{"compound": "HfRaN2", "space_group": "P4/nmm", "system": "neutral nitrogen monovacancy, N-rich regime", "method": "DFT (r2SCAN)", "ΔE_f [eV]": 3.4}
{"compound": "Ru4Si3", "space_group": "Pnma", "method": "DFT (r2SCAN)", "current spin polarization (I_maj − I_min)/(I_maj + I_min) [%]": 0.00, "smallest principal plasma frequency [eV]": 1.74, "ħω_p (largest principal component) [eV]": 3.62, "electron mean free path–resistivity product λρ_0 [10⁻¹⁶ Ω m²]": 22.2, "product of bulk resistivity and mean free path along the most favourable axis [10⁻¹⁶ Ω m²]": 13.6, "ρ_0λ along the worst transport axis [10⁻¹⁶ Ω m²]": 49.5}
{"compound": "Th3Sc3Zr4Pt7Au3Pb7Sn3", "space_group": "R3m", "method": "HSE06 with spin-orbit coupling", "theoretical band gap E_g [eV]": 0.1}
{"compound": "ZrY2Ca2KSb2Te2Cl", "space_group": "P4/nmm", "method": "DFT (LDA)", "enthalpy of formation [eV per atom]": -1.4}
{"compound": "Li2SrB14", "space_group": "P4/mbm", "method": "r2SCAN, harmonic", "minimum optical phonon frequency at q = 0 (r2SCAN, imaginary given as negative) [cm-1]": 105, "largest vibrational wavenumber at the Brillouin-zone centre (r2SCAN, LO shift omitted) [cm-1]": 1232, "minimum r2SCAN phonon frequency at cell-doubling zone-boundary points (negative if imaginary) [cm-1]": 82, "r²SCAN minimum phonon frequency (negative if imaginary, otherwise set to 0) [cm-1]": 0, "maximum phonon wavenumber at the r2SCAN level [cm-1]": 1233, "first moment of the normalized r2SCAN phonon density of states [cm-1]": 600}
{"compound": "Bi4Rh3", "space_group": "C2/m", "method": "DFT (r2SCAN)", "magnetization M [μ_B/atom]": 0.0}
{"compound": "CdCN2", "space_group": "R-3m", "method": "DFT (r2SCAN)", "effective static dielectric constant seen by a point charge": 10.4}
{"compound": "KLaFe4Co2", "space_group": "Amm2", "method": "DFT (r2SCAN)", "enthalpy of formation [eV per atom]": 0.5}
{"compound": "VTi2Si2", "space_group": "P4/mbm", "method": "DFT (PBEsol)", "B_0 [GPa]": 168}
{"compound": "TmI3", "space_group": "Cmcm", "method": "r2SCAN+rVV10", "average volume per atom [Å³ per atom]": 38}
{"compound": "BeMgGeO4", "space_group": "Pnma", "system": "(001) surface plane", "method": "DFT (r2SCAN)", "surface energy [J m-2]": 1.6}
{"compound": "AlHfSbO6", "space_group": "P42nm", "method": "DFT (r2SCAN)", "E_ST (hole) [eV]": 0.34, "self-trapped hole (STH) level above E_v [eV]": 1.58}
{"compound": "Ga3Co4Ge", "space_group": "R-3m", "method": "DFT (r2SCAN)", "average volume per atom [Å³ per atom]": 12}
{"compound": "Cr5Ge3", "space_group": "Cc", "system": "(110) surface", "method": "DFT (r2SCAN)", "surface energy [J m-2]": 1.3}
{"compound": "Ti5HfC4", "space_group": "C2/m", "method": "DFT (r2SCAN)", "average volume per atom [Å³ per atom]": 13}
{"compound": "Al3FeZr2", "space_group": "P63/mmc", "method": "DFT (r2SCAN)", "shear modulus [GPa]": 91, "Young's modulus of elasticity [GPa]": 219}